First-principles data

r2SCAN+U gives Sr₂YMoO₆ double perovskite a m*_DOS (electrons) of 0.99 mₑ, an effective density of states at the conduction band edge at 300 K of 2.5e+19 cm^-3, an energy separation to the next conduction band of the same spin of 0.00 eV, a separation between the spin-up and spin-down conduction band minima of 0.53 eV, a hole effective mass of 3.7 mₑ and a hole DOS effective mass of 3.1 mₑ.
r2SCAN+rVV10 gives Bi₂OSe₂ (Cmc2₁) a m*_DOS (electrons) of 0.57 mₑ, an effective density of states at the conduction band edge at 300 K of 1.1e+19 cm^-3, a gap to the next-higher conduction band of 0.41 eV, a hole effective mass of 0.67 mₑ, a hole DOS effective mass of 1.0 mₑ and an effective density of states at the valence band edge at 300 K of 2.6e+19 cm^-3.
r2SCAN+rVV10 predicts that CsKSiTeS2 (C2/m) has a m*_DOS (electrons) of 1.1 mₑ, an effective density of states at the conduction band edge at 300 K of 3e+19 cm^-3, a gap to the next-higher conduction band of 0.55 eV, a hole effective mass of 1.3 mₑ, a hole DOS effective mass of 1.3 mₑ and an effective density of states at the valence band edge at 300 K of 3.7e+19 cm^-3.
r²SCAN gives Ba₆Co₂₅S₂₇ (P-1) a m*_DOS (electrons) of 4.3 mₑ, an effective density of states at the conduction band edge at 300 K of 2.2e+20 cm^-3, an energy separation to the next conduction band of the same spin of 0.00 eV, a separation between the spin-up and spin-down conduction band minima of 0.04 eV, a hole effective mass of 2.9 mₑ and a hole DOS effective mass of 1.6 mₑ.
r2SCAN+rVV10 predicts that elpasolite Cs₂NaYbBr₆ has a m*_DOS (electrons) of 9.3 mₑ, an effective density of states at the conduction band edge at 300 K of 7.1e+20 cm^-3, an energy separation to the next conduction band of the same spin of 4.86 eV, a hole effective mass of 2.0 mₑ, a hole DOS effective mass of 5.6 mₑ and an effective density of states at the valence band edge at 300 K of 3.3e+20 cm^-3.
r2SCAN+U predicts that Mn₃WO₆ (R3) has a m*_DOS (electrons) of 2.4 mₑ, an effective density of states at the conduction band edge at 300 K of 9.5e+19 cm^-3, an energy separation to the next conduction band of the same spin of 0.29 eV, a separation between the spin-up and spin-down conduction band minima of 0.14 eV, a hole effective mass of 3.9 mₑ and a hole DOS effective mass of 8.2 mₑ.
r²SCAN gives Bi₆MoO₁₂ (R-3) a m*_DOS (electrons) of 2.5 mₑ, an effective density of states at the conduction band edge at 300 K of 9.9e+19 cm^-3, a gap to the next-higher conduction band of 0.14 eV, a hole effective mass of 1.2 mₑ, a hole DOS effective mass of 2.3 mₑ and an effective density of states at the valence band edge at 300 K of 8.8e+19 cm^-3.
r2SCAN+rVV10 gives C₂₀H₂₈Ag₂N₄O₁₀S₂ (P-1) a m*_DOS (electrons) of 3.3 mₑ, an effective density of states at the conduction band edge at 300 K of 1.5e+20 cm^-3, a gap to the next-higher conduction band of 0.04 eV, a hole effective mass of 3.6 mₑ, a hole DOS effective mass of 4.0 mₑ and an effective density of states at the valence band edge at 300 K of 2e+20 cm^-3.
r2SCAN+U gives ScWMoO₆ (P-31c) a m*_DOS (electrons) of 5.0 mₑ, an effective density of states at the conduction band edge at 300 K of 2.8e+20 cm^-3, an energy separation to the next conduction band of the same spin of 0.00 eV, a hole effective mass of 7.9 mₑ, a hole DOS effective mass of 16 mₑ and an effective density of states at the valence band edge at 300 K of 1.6e+21 cm^-3.
r²SCAN predicts that Rb₃InSi₅O₁₂(OH)₂ (Cc) has a m*_DOS (electrons) of 0.48 mₑ, an effective density of states at the conduction band edge at 300 K of 8.3e+18 cm^-3, a gap to the next-higher conduction band of 0.85 eV, a hole effective mass of 20 mₑ, a hole DOS effective mass of 13 mₑ and an effective density of states at the valence band edge at 300 K of 1.1e+21 cm^-3.
r2SCAN+U gives Fe₂P₅O₁₅ (Pc) a m*_DOS (electrons) of 10 mₑ, an effective density of states at the conduction band edge at 300 K of 8.4e+20 cm^-3, an energy separation to the next conduction band of the same spin of 0.00 eV, a separation between the spin-up and spin-down conduction band minima of 3.15 eV, a hole DOS effective mass of 23 mₑ and an effective density of states at the valence band edge at 300 K of 2.8e+21 cm^-3.
r2SCAN+rVV10 gives CsK₂As (Fm-3m) a m*_DOS (electrons) of 0.19 mₑ, an effective density of states at the conduction band edge at 300 K of 2.1e+18 cm^-3, a gap to the next-higher conduction band of 0.75 eV, a hole effective mass of 1.1 mₑ, a hole DOS effective mass of 11 mₑ and an effective density of states at the valence band edge at 300 K of 9.6e+20 cm^-3.
r2SCAN+rVV10 gives Tl₄ScCl₇ (C2/m) a m*_DOS (electrons) of 7.2 mₑ, an effective density of states at the conduction band edge at 300 K of 4.9e+20 cm^-3, a gap to the next-higher conduction band of 0.01 eV, a hole effective mass of 1.7 mₑ, a hole DOS effective mass of 3.1 mₑ and an effective density of states at the valence band edge at 300 K of 1.4e+20 cm^-3.
r2SCAN+U+rVV10 predicts that Na₂TlVBr₆ (P1) has a m*_DOS (electrons) of 2.7 mₑ, an effective density of states at the conduction band edge at 300 K of 1.1e+20 cm^-3, an energy separation to the next conduction band of the same spin of 1.15 eV, a separation between the spin-up and spin-down conduction band minima of 1.24 eV, a hole effective mass of 3.7 mₑ and a hole DOS effective mass of 5.1 mₑ.
r2SCAN+U gives Mo₄O₄(PO₄)₅ (Cc) a m*_DOS (electrons) of 8.8 mₑ, an effective density of states at the conduction band edge at 300 K of 6.5e+20 cm^-3, an energy separation to the next conduction band of the same spin of 0.00 eV, a separation between the spin-up and spin-down conduction band minima of 0.03 eV, a hole effective mass of 12 mₑ and a hole DOS effective mass of 9.0 mₑ.
r²SCAN gives Cu₃PuSe₃ (R-3) a m*_DOS (electrons) of 15 mₑ, an effective density of states at the conduction band edge at 300 K of 1.4e+21 cm^-3, an energy separation to the next conduction band of the same spin of 0.01 eV, a hole effective mass of 0.46 mₑ, a hole DOS effective mass of 0.68 mₑ and an effective density of states at the valence band edge at 300 K of 1.4e+19 cm^-3.
r²SCAN gives Zn₃BeS₄ (P-43m) a m*_DOS (electrons) of 0.26 mₑ, an effective density of states at the conduction band edge at 300 K of 3.2e+18 cm^-3, a gap to the next-higher conduction band of 0.28 eV, a hole effective mass of 0.88 mₑ, a hole DOS effective mass of 2.9 mₑ and an effective density of states at the valence band edge at 300 K of 1.3e+20 cm^-3.
r2SCAN+rVV10 gives Li3PaI2Cl6 (C2/m) a m*_DOS (electrons) of 26 mₑ, an effective density of states at the conduction band edge at 300 K of 3.2e+21 cm^-3, a gap to the next-higher conduction band of 0.24 eV, a hole effective mass of 6.5 mₑ, a hole DOS effective mass of 7.8 mₑ and an effective density of states at the valence band edge at 300 K of 5.5e+20 cm^-3.
r2SCAN+rVV10 predicts that Rb₂NaNpCl₆ (P2₁/c) has a m*_DOS (electrons) of 21 mₑ, an effective density of states at the conduction band edge at 300 K of 2.4e+21 cm^-3, an energy separation to the next conduction band of the same spin of 0.00 eV, a separation between the spin-up and spin-down conduction band minima of 0.77 eV, a hole DOS effective mass of 18 mₑ and an effective density of states at the valence band edge at 300 K of 1.8e+21 cm^-3.
r2SCAN+U predicts that CrTi(PO₄)₃ (P1) has a m*_DOS (electrons) of 4.4 mₑ, an effective density of states at the conduction band edge at 300 K of 2.3e+20 cm^-3, an energy separation to the next conduction band of the same spin of 0.06 eV, a separation between the spin-up and spin-down conduction band minima of 1.63 eV, a hole effective mass of 4.4 mₑ and a hole DOS effective mass of 2.9 mₑ.
r2SCAN+rVV10 predicts that RbY2InSe4 (P-6m2) has a m*_DOS (electrons) of 2.3 mₑ, an effective density of states at the conduction band edge at 300 K of 9e+19 cm^-3, a gap to the next-higher conduction band of 0.15 eV, a hole effective mass of 0.73 mₑ, a hole DOS effective mass of 1.4 mₑ and an effective density of states at the valence band edge at 300 K of 4.2e+19 cm^-3.
r2SCAN+rVV10 gives Ba₂InSbTe₅ (Cmc2₁) a m*_DOS (electrons) of 0.24 mₑ, an effective density of states at the conduction band edge at 300 K of 2.9e+18 cm^-3, a gap to the next-higher conduction band of 0.24 eV, a hole effective mass of 0.49 mₑ, a hole DOS effective mass of 1.1 mₑ and an effective density of states at the valence band edge at 300 K of 2.9e+19 cm^-3.
r2SCAN+rVV10 predicts that In₂GaPuI₆ (R3) has a m*_DOS (electrons) of 7.8 mₑ, an effective density of states at the conduction band edge at 300 K of 5.5e+20 cm^-3, an energy separation to the next conduction band of the same spin of 0.00 eV, a hole effective mass of 1.1 mₑ, a hole DOS effective mass of 1.0 mₑ and an effective density of states at the valence band edge at 300 K of 2.6e+19 cm^-3.
r2SCAN+U gives KVF₄ (Pna2₁) a m*_DOS (electrons) of 31 mₑ, an effective density of states at the conduction band edge at 300 K of 4.2e+21 cm^-3, an energy separation to the next conduction band of the same spin of 0.00 eV, a hole DOS effective mass of 36 mₑ, an effective density of states at the valence band edge at 300 K of 5.4e+21 cm^-3 and a valence-band separation E_v1 − E_v2 within the VBM spin channel of 0.00 eV.